Calculated properties

Compound	Space group	Case	Functional	Remark	Result
bare Mo(110)	-	band of the antisymmetric Mo-N stretch of NH2 bonded to two Mo (one mode per cell) at the reacting site after the step NH3 → NH2* + H* (NH3 dissociates at a bond to H), 1.1 nm² cell	rev-vdW-DF2	not checked against measurements; the product may have lower forms	out-of-plane IR intensity per cell 0.0 km/mol
O-site N dopant in amorphous InGaZnO (In/Ga/Zn = 5/1/6)	-	-	HISS	a learned potential made the glass; not checked against measurements, and a related check on crystals missed; a single hole may be bound too weakly	spread (1σ) of the +1/0 defect transition level over sites 0.49 eV; spread (1σ) of the 0/-1 defect transition level over sites 0.45 eV; std. dev. among sites of the +1/0 transition energy level w.r.t. the VBM 0.48 eV; std. dev. among sites of the 0/-1 transition energy level w.r.t. the VBM 0.46 eV
the reaction Al(CH2CHCH2)(C2H5)2* → Al(C2H5)2* + CH2CHCH2* on Al/Rh-terminated RhAl(110)	-	-	r2SCAN+rVV10//rev-vdW-DF2	the same calculation in rev-vdW-DF2 missed its lab check	E_TS − E_IS, with the adsorbed reactant as initial state 0.20 eV; apparent activation energy relative to the gas-phase reactant -2.48 eV
Ru	P63/mmc	Y on Ru's site at the I2 stacking fault on (0001)	r²SCAN	not checked against measurements; the reference site may not be converged	segregation energy at the site closest to the fault plane (negative = bound) -1.027 eV
reaction Cu(hfac)(cod)* + H* → Cu(cod)* + Hhfac* on Cu(111)	-	Hhfac: hexafluoroacetylacetone (enol), cod: 1,5-cyclooctadiene, hfac: hexafluoroacetylacetonate	r2SCAN+rVV10//rev-vdW-DF2	the same calculation in rev-vdW-DF2 missed its lab check; DFT didn't follow the whole path	activation energy relative to the separately adsorbed reactants 0.75 eV
Mo2N	I41/amd	Ru migration by the vacancy mechanism, on Mo's site, paired with a vacancy of Mo	r²SCAN	-	Q_B(Ru, TS) from Bader charge analysis 0.04 e; m_Ru at the TS 0.01 Bohr magnetons; V_rel (saddle point) -6.7 Å^3; d_min(Ru-N) at the TS 2.12 Å; d_min(Ru-Mo) at the TS 2.68 Å
iridium	Fm3̄m	free-standing (110) slab, 1.09 nm thick,, 8-monolayer film, J ∥ [001], 300 K	RPBE on rescaled r2SCAN geometries	not checked against measurements; a lower magnetic state may have been missed; functionals differ widely on its moments	ballistic conductance per unit width for a Fermi level shift of -0.2 eV 16.4 G₀/nm; ballistic conductance per unit width for a Fermi level shift of -0.1 eV 17.7 G₀/nm; ballistic conductance per unit width for a Fermi level shift of +0.1 eV 18.4 G₀/nm; ballistic conductance per unit width for a Fermi level shift of +0.2 eV 19.5 G₀/nm
InGaZnO₄ (amorphous)	-	Ga atom (neighbours O at 1.89, 1.94, 1.97 and 2.00 Å; H at 1.59 Å; nearest metal Ga at 2.79 Å; 1.59 Å from the defect) at interstitial H (charge -1; as H on metal; nearest metals Ga at 1.6 Å, Zn at 1.8 Å, Ga at 2.9 Å, In at 3.0 Å and Ga at 3.2 Å)	LAK ΔSCF on r2SCAN geometries	not checked against measurements; a learned potential made the glass; usually not the lowest form at this charge; without the cell's charged background, about 0.2 eV higher per unit of positive charge	Ga 2p chemical shift in binding energy, referenced to the average of all Ga sites in the defect-free film -0.10 eV
gas-phase dissociation Si(OMe)3(OEt) → Si(OMe)3 + OEt	-	-	B2GP-PLYP-D3(BJ)//ωB97X-D3(BJ)	not checked against measurements; a structure keeps a stray imaginary mode	BDE at 0 K 5.31 eV
SiH₄ adsorbed on aminated monoclinic HfO₂(001), with 3.8 bridging NH₂ and 3.8 bridging OH per nm²	-	adsorbed as the whole molecule, 0.95 per square nanometre	RPA+rSE@PBEsol//r2SCAN+rVV10	not checked against measurements; the surface is metastable, as it has a lower form	adsorption energy (negative if bound) -0.33 eV
wurtzite Al₀.₇₅Sc₀.₂₅N with Hf on 8.33% of the cation sites and C on 8.33% of the anion sites	-	zero external stress, single Al₃₂Sc₁₂Hf₄C₄N₄₄ SQS cell, concerted ferroelectric switching via layered hexagonal geometry	r2SCAN+rVV10	this method missed its lab check; real films switch at far lower fields	intrinsic coercive field from the maximum slope of the switching path, forward 13.9 MV/cm; intrinsic coercive field from the maximum slope of the switching path, backward 11.3 MV/cm
the aqueous equilibrium C6H19N4⁺ ⇌ C6H18N4 + H⁺	-	ligand, in any protonation state: triethylenetetramine	PBE0-D3(BJ)/SMD//B3LYP-D4 with no outer waters and a literature proton hydration energy	the same calculation in ωB97M-V/SMD missed its lab check; the method's mean absolute error on like measurements is 3.8 log units	−log K_a at 25 °C 12.7
reaction [Cd(H₂O)₇]²⁺ + NO₃⁻ ⇌ [Cd(NO₃)(H₂O)₅]⁺ + 2 H₂O in aqueous solution	-	ligand, in any protonation state: nitrate	r2SCAN-D4/SMD//B3LYP-D4 with 12 explicit outer waters	the same calculation in ωB97M-V/SMD missed its lab check; the method's mean absolute error on like measurements is 1.9 log units	lg K for complex formation at 25 °C 2.4
bulk SnO2	P42/mnm	etch reaction SnO2(s) + 4 HCOOH(g) → Sn(HCOO)4(g) + 2 H2O(g)	ωB97M-V//r2SCAN+rVV10	only r2SCAN+rVV10 has a lab check's verdict	net reaction energy per atom removed 0.58 eV
Zr(NEtMe)4 adsorbed on bare α-Al2O3(0001)	-	adsorbed as the whole molecule, 0.73 per square nanometre	ωB97M-V//r2SCAN+rVV10	not checked against measurements	adsorption energy (negative if bound) -6.61 eV
unimolecular decomposition MoF₂⁻ → F + MoF⁻ in vacuum	-	-	ωB97M-V//ωB97X-D3(BJ)	not checked against measurements; a ground state's spin is unsure	reaction energy for dissociation at 0 K 5.67 eV
BSG (Si₃₀B₈O₇₂, B:Si = 4:15)	-	reaction Si-O + HF → Si-F + H-O of one molecule with one Si-O bond, product state for one 1.63 Å Si–O bond chosen for a low-energy transition state, attacked Si bonded to 4 O, leaving O bonded to 2 Si with a bond angle of 133°	r2SCAN+rVV10	the glass is a bond-switching model	atoms-in-molecules (AIM) charge on the Si undergoing attack 3.27 e; atoms-in-molecules (AIM) net charge of the leaving oxygen -1.50 e; Bader effective charge of the F atom originating from the molecule -0.86 e; Bader effective charge of the H atom that undergoes transfer 0.70 e
amorphous SiO2 with 4.1 OH per nm²	-	reaction [C4H12NSi]* + Ru(PhEt)(Et-chd) → [C4H12NSi]Ru(PhEt)* + Et-chd (Ru(PhEt)(Et-chd) = (1-ethyl-1,4-cyclohexadiene)(ethylbenzene)ruthenium) at a full inhibitor layer of bis(dimethylamino)dimethylsilane (bound by SiMe2(NMe2)2 + H* → SiC4H12N* + C2H7N; 2.1 per nm²), less one molecule per cell,, 1.45 nm² cell	optB88-vdW//r2SCAN+rVV10	not checked against measurements; one patch of a glass that a learned potential made; the reference layer relaxed to a lower form; the slab has a lower form	ΔE, separated reactants → separated products 1.36 eV
O vacancy with added 2 H near the interface of amorphous SiO₂ on amorphous InGaZnO₄ (model 2)	-	d_int = 0.4 Å (in a-SiO₂, from interface #1)	HISS	one site in one model; includes a wider rearrangement of the stack; not checked against measurements	total binding energy with respect to 2 isolated H atoms (positive = stable), with the charge state held at +2 7.20 eV; total binding energy with respect to 2 isolated H atoms (positive = stable), with the charge state held at 0 4.56 eV; E_b relative to 2 free H atoms (positive if bound), E_F at the CBM of a-InGaZnO₄ 4.56 eV
Pd at the coincidence interface of Cu(111) with N-terminated TiN(111)	-	one solute atom per 0.66 nm², matched at 4:3 surface cells, rotated by 30°, TiN strained by -2.4% and -2.4%	PBEsol	the same calculation in r2SCAN missed its lab check; an idealized interface, with no sites tried inside the TiN	ΔW_sep per solute atom (Rice-Wang), solute on the TiN fracture surface, negative for embrittlement 1.30 eV
amorphous-phase AlOF	-	reaction AlI3* → Al vacancy + AlI3(g) at a top Al atom (originally bonded to 4 F and 2 O), with surface reconstruction, 1.39 nm² surface cell	rev-vdW-DF2//r2SCAN+rVV10	not checked against measurements; a state may be metastable; one site of one small amorphous model	energy change on desorption of the etch product 3.03 eV
MgO	Fm-3m	vacancy of O, charge +1, spin 1/2, about Oh symmetry, nucleus: O with 6 Mg at 2.09 to 2.11 Å, 4.65 Å from the atom with the most spin, mean of 12 alike	r2SCAN on HSE06 geometries	in a test radical the isotropic part was over 25% off the all-electron value	isotropic hyperfine interaction with the oxygen-17 nucleus -1.21 MHz; ¹⁷O anisotropic HFCC A_aniso (A∥ = A_iso + 2A_aniso) -0.15 MHz
TiAl	P4/mmm	N trapped at a vacancy of Ti, N next to 2 Al and 3 Ti, including the vacancy's formation, N taken from NH3 with release of H2, removed Ti referred to the pure element	r2SCAN+rVV10 on rescaled r2SCAN geometries	not checked against measurements; run without spin, though r2SCAN would give the crystal moments; a site further from the vacancy may bind it more	solution energy without ZPE correction 0.67 eV; heat of solution with the ZPE correction calculated in r2SCAN 0.25 eV
4H-SiC	P63mc	Ti on Si's site, in its lowest form at each charge	DD-r2SCAN	not checked against measurements	relaxation volume of the defect with charge 0 5.2 Å^3; slope of the defect formation energy versus biaxial strain in the (001) plane (tensile positive) for charge state 0 -171 meV/%; strain derivative of the defect formation energy under uniaxial tension along [100], charge state 0 -68 meV/%
F on O's site in amorphous In-Zn oxide (In:Zn = 5:1)	-	at an O site originally bonded to In at 2.08 Å, In at 2.17 Å, In at 2.28 Å, In at 2.29 Å, Fermi level at the conduction band minimum, against ½F2 and ½O2	HISS	a learned potential made the glass; not checked against measurements; one site in one model; in a larger cell the conduction band may take its electrons	defect formation energy E^f[X^q] for q = -1 0.00 eV
half-Heusler NiZnSb	-	-	PBEsol + Boltzmann transport	the same calculation in r2SCAN missed its lab check	electron-phonon resistivity ρ_e-ph at T = 295 K 7.63 μΩ cm; electron-phonon resistivity ρ_e-ph at T = 373 K 9.80 μΩ cm; electron-phonon resistivity ρ_e-ph at T = 673 K 18.0 μΩ cm
wurtzite AlN	P63mc	Mn on Al's site, in its lowest form at each charge	DD-r2SCAN	not checked against measurements	charge-state +1 relaxation volume, Fermi level pinned to the valence band edge 0.9 Å^3; Ω_rel for q = +1 with E_F at the conduction-band minimum 7.9 Å^3; strain derivative of the defect formation energy, dE_f/dε, for biaxial tension in the (001) plane, q = +1, E_F at the VBM 32 meV/%; strain sensitivity of the defect formation energy under [100] uniaxial tensile stress, signed minimum over orientations (q = +1, Fermi level at VBM) -7 meV/%; maximum strain derivative of the defect formation energy over orientations, uniaxial tension along [100], charge state +1, Fermi level at the VBM 48 meV/%
Si(100)-(2×1), with one H on each dimer atom	-	adsorbed product of the step Si-H* + Ir(acac)3 → Si-Ir(acac)2* + Hacac, coverage 0.85 per nm²	r2SCAN on r2SCAN+rVV10 geometries	the product may have lower forms	change in vacuum level on adsorption (after minus before) -1.02 eV
hexagonal gallium nitride	-	Ga monovacancy paired with Ge on the Ga site (V_{Ga}–Ge_{Ga}), charge state -1, total spin 1/2, point group approx. Cs	PBEsol on HSE06 geometries	-	spin population summed over all Ga atoms 0.00 electrons; spin population summed over all Ge atoms 0.00 electrons; spin population summed over all N atoms 1.00 electrons
MgAl2O4 spinel	Fd-3m	Mo on Al's site, with the pure elements as reservoirs	rev-vdW-DF2 with HSE06 band edges	not checked against measurements	E_form (E_F at midgap) 5.29 eV; defect charge state q (E_F at midgap) 1 e
diamond (carbon)	-	interstitial H paired with interstitial H (Hᵢ–Hᵢ), charge 0, C3v symmetry, atom: the defect's H with the shorter distance to its nearest C, with 1 C as neighbours	r²SCAN	-	largest eigenvalue of the on-site force-constant matrix (all other atoms held fixed) 47.9 eV/Å²; intermediate principal value of the onsite force-constant tensor Φ_ii (all other atoms clamped) 12.2 eV/Å²; on-site IFC (softest axis, other atoms fixed) 12.1 eV/Å²; ΔZPE (H − D, harmonic approximation) 129 meV
PZT 50/50	R3m	Al on the Pb site (Al_{Pb}), lattice site of multiplicity 3 and Wyckoff letter a, bonded to 9 O, bond lengths averaging 2.77 Å	r²SCAN	-	Al–O nearest-neighbour bond length for charge +1 1.81 Å; Al displacement from the ideal lattice site, charge state +1 1.46 Å; Al–O nearest-neighbour bond length for charge 0 1.81 Å; Al displacement from the ideal lattice site, charge state 0 1.42 Å